Simulation summary

At the r2SCAN level, cubic carbon tetrachloride (CCl4) (P-43m) shows a Vzz(Cl) of 41.61 10²¹ V/m², a field-gradient asymmetry (Vxx − Vyy)/Vzz at the Cl nucleus of 0.00, a chlorine-35 nuclear quadrupole resonance (NQR) frequency of 41.10 MHz and a ³⁵Cl quadrupolar coupling constant CQ of 82.20 MHz.
At the r²SCAN+rVV10 level, S4Cl (Imm2) shows a Vzz(Cl) of 48.64 10²¹ V/m², a field-gradient asymmetry (Vxx − Vyy)/Vzz at the Cl nucleus of 0.04, a chlorine-35 nuclear quadrupole resonance (NQR) frequency of 48.06 MHz and a ³⁵Cl quadrupolar coupling constant CQ of 96.09 MHz.
At the r²SCAN+rVV10 level, monoclinic Ag4Br5Cl (Cm) shows a Vzz(Cl) of 41.96 10²¹ V/m², a field-gradient asymmetry (Vxx − Vyy)/Vzz at the Cl nucleus of 0.15, a chlorine-35 nuclear quadrupole resonance (NQR) frequency of 41.60 MHz and a ³⁵Cl quadrupolar coupling constant CQ of 82.89 MHz.
According to r²SCAN+D4, orthorhombic SeOCl2 (Pnma) has a Vzz(Cl) of 28.93 10²¹ V/m², a field-gradient asymmetry (Vxx − Vyy)/Vzz at the Cl nucleus of 0.09, a chlorine-35 nuclear quadrupole resonance (NQR) frequency of 28.61 MHz and a ³⁵Cl quadrupolar coupling constant CQ of 57.14 MHz.
At the r²SCAN+rVV10 level, orthorhombic hydrogen chloride shows a Vzz(Cl) of 27.92 10²¹ V/m², a field-gradient asymmetry (Vxx − Vyy)/Vzz at the Cl nucleus of 0.19, a chlorine-35 nuclear quadrupole resonance (NQR) frequency of 27.73 MHz and a ³⁵Cl quadrupolar coupling constant CQ of 55.15 MHz.
According to r2SCAN, orthorhombic tin dichloride difluoride (SnCl2F2) (Immm) has a Vzz(Cl) of 28.07 10²¹ V/m², a field-gradient asymmetry (Vxx − Vyy)/Vzz at the Cl nucleus of 0.15, a chlorine-35 nuclear quadrupole resonance (NQR) frequency of 27.83 MHz and a ³⁵Cl quadrupolar coupling constant CQ of 55.46 MHz.
At the r2SCAN level, orthorhombic NbI2Cl3 (Pmmn) shows a Vzz(Cl) of 10.41 10²¹ V/m², a field-gradient asymmetry (Vxx − Vyy)/Vzz at the Cl nucleus of 0.65, a chlorine-35 nuclear quadrupole resonance (NQR) frequency of 11.00 MHz and a ³⁵Cl quadrupolar coupling constant CQ of 20.57 MHz.